First-principles data

compound & system & method & remark & result \\
\hline
the sublimation Co2(CO)8(s) → Co2(CO)8(g) & molecular crystal, space group P21/m, 4 formula units per primitive cell & rev-vdW-DF2 & this method missed its lab check on differences between like compounds; probably too high, as the crystal has no thermal expansion or disorder & sublimation entropy at 298 K and 1 bar 236 J/(mol K) \\
polar orthorhombic (Pca21) ZrO$_2$ & (101) film, 0% biaxial strain, single domain, axis 1 = long axis, axis 3 ∥ P (fluorite reference) & r²SCAN+rVV10 & not checked against measurements & piezoelectric constant e33 -1.66 C/m²; piezoelectric constant e31 -1.67 C/m²; piezoelectric constant e32 -1.91 C/m²; piezoelectric constant e15 -0.26 C/m²; piezoelectric constant e24 0.73 C/m² \\
clean (110) surface of molybdenum & reaction benzotriazole → C6H5N3* (with its ring open), lateral cell area: 1.12 nm² & r²SCAN+rVV10 & this method missed its lab check on barriers & activation barrier (from the adsorbed state) 0.17 eV; transition-state energy (relative to the separated reactants) -3.91 eV \\
breaking of the H–O bond of surface-bound OH, giving H* and O*, on Ir(111) predosed to 5.8 O per nm² & simulation cell of 1.03 nm² in the surface plane & harmonic transition-state theory on rev-vdW-DF2 & this method missed its lab check on clean surfaces' barriers; the barrier may be too high, as the path starts above the reactants' lowest state & log10 of the forward rate constant in s⁻¹ (200 °C) -0.9; log10 of the forward rate constant in s⁻¹ (300 °C) 1.5; log10 of the forward rate constant in s⁻¹ (400 °C) 3.1; log10 of the backward rate constant in s⁻¹ (300 °C, per site at unit coverages) 3.1 \\